First-principles data

## In for Si in plane 3 (site 4, with 1 Ti and 4 Si as neighbours) at a contact of amorphous Ti0.50Si0.50 on Si, sample 9
r2SCAN (VASP, relaxed, spin orbit: False) results
segregation energy ΔE$_{seg}$ vs. bulk: -1.53 eV
electron barrier height shift: 0.348 eV
dopant-induced volume change: 9.02 Å^3

## S_Si defect at film site 3 of Si/a-Ti$_{0.50}$Si$_{0.50}$ interface sample 3 (coordination environment: 5 Ti, 2 Si)
PET-MAD (a learned potential, unrelaxed) results
segregation energy ΔE$_{seg}$ vs. bulk: -2.14 eV

## Ge-site B impurity in an a-Ti$_{0.50}$(Si,Ge)0.50 film contacting Si$_{0.5}$Ge$_{0.5}$ (site 3 of sample 3, coordination shell of 5 Ti and 2 Ge)
PET-MAD (a learned potential, unrelaxed) results
segregation energy ΔE$_{seg}$ vs. bulk: -0.0242 eV

## Se for Si in the film (site 8, with 7 Ti and 3 Si as neighbours) at a contact of amorphous Ti0.50Si0.50 on Si, sample 17
PET-MAD (a learned potential, unrelaxed) results
segregation energy ΔE$_{seg}$ vs. bulk: -0.35 eV

## substitutional Sn on Ge site 5 of plane 4, with 1 Ge and 3 Si nearest neighbors, in wide sample 3 of an amorphous Ti$_{0.50}$(Si,Ge)0.50 contact to Si$_{0.5}$Ge$_{0.5}$
PET-MAD (a learned potential, unrelaxed) results
segregation energy ΔE$_{seg}$ vs. bulk: 0.111 eV

## Sb impurity occupying Si site 2 in atomic plane 1 of an amorphous Ti$_{0.50}$(Si,Ge)0.50 contact to Si$_{0.5}$Ge$_{0.5}$ (sample 19, neighbouring atoms: 1 Ti, 1 Ge and 3 Si)
PET-MAD (a learned potential, unrelaxed) results
segregation energy ΔE$_{seg}$ vs. bulk: -0.411 eV

## P-doped a-Ti$_{0.50}$(Si,Ge)0.50/Si$_{0.5}$Ge$_{0.5}$ contact sample 14 (dopant on Si site 1, plane 2, coordination: 2 Ge + 2 Si)
r2SCAN (VASP, relaxed) results
segregation energy ΔE$_{seg}$ vs. bulk: -0.802 eV
electron barrier height shift: -0.184 eV
dopant-induced volume change: -0.569 Å^3

## substitutional Al on Ge site 3, coordinated by 2 Ti, 1 Ge and 2 Si, in atomic layer 1 of the Si$_{0.5}$Ge$_{0.5}$/amorphous Ti$_{0.33}$(Si,Ge)0.67 interface (sample 3)
PET-MAD (a learned potential, unrelaxed) results
segregation energy ΔE$_{seg}$ vs. bulk: -0.114 eV

## boron dopant replacing silicon at site 1 of atomic plane 3 (coordinated by 4 Si) at the interface between silicon and amorphous Zr$_{0.50}$Si$_{0.50}$, sample 4
r2SCAN (VASP, relaxed) results
segregation energy ΔE$_{seg}$ vs. bulk: -0.946 eV
electron barrier height shift: 0.350 eV
dopant-induced volume change: -13.6 Å^3

## Ga_Ge defect at film site 11 of Ge/a-Ti$_{0.50}$Ge$_{0.50}$ interface sample 1 (coordination environment: 8 Ti, 1 Ge)
HSE06 + SOC results
segregation energy ΔE$_{seg}$ vs. bulk: 0.181 eV
electron barrier height shift: -0.00967 eV

## In for Si in plane 4 (site 1, with 2 Ge and 2 Si as neighbours) at a contact of amorphous Ti0.50(Si,Ge)0.50 on Si0.5Ge0.5, sample 17
r2SCAN (VASP, relaxed) results
segregation energy ΔE$_{seg}$ vs. bulk: -0.326 eV
electron barrier height shift: 0.768 eV
dopant-induced volume change: 4.50 Å^3

## Ga-for-Ge substitution at plane 2, site 2 (1 Ge + 3 Si coordination) in a-Ti$_{0.33}$(Si,Ge)0.67-on-Si$_{0.5}$Ge$_{0.5}$ contact sample 4
PET-MAD (a learned potential, unrelaxed) results
segregation energy ΔE$_{seg}$ vs. bulk: -0.0991 eV

## Ga for Si in plane 2 (site 2, with 1 Ti and 4 Si as neighbours) at a contact of amorphous Ti0.50Si0.50 on Si, sample 7
HSE06 + SOC results
segregation energy ΔE$_{seg}$ vs. bulk: -0.993 eV
electron barrier height shift: 0.122 eV

## antimony dopant replacing silicon at site 1 of atomic plane 1 (coordinated by 4 Si) at the interface between silicon and amorphous Ti$_{0.50}$Si$_{0.50}$, sample 20
PET-MAD (a learned potential, unrelaxed) results
segregation energy ΔE$_{seg}$ vs. bulk: -0.276 eV

## B_Si defect at film site 2 of Si/a-Ti$_{0.50}$Si$_{0.50}$ interface sample 3 (coordination environment: 4 Ti, 4 Si)
HSE06 + SOC results
segregation energy ΔE$_{seg}$ vs. bulk: -0.489 eV
electron barrier height shift: 0.0307 eV

## a-Ti$_{0.50}$Si$_{0.50}$/Si (wide contact sample 1, dopant: P_Si, plane 5, site 8, NN: 4 Si)
r2SCAN (our DFT code, unrelaxed) results
segregation energy ΔE$_{seg}$ vs. bulk: -0.19 eV
electron barrier height shift: -0.370 eV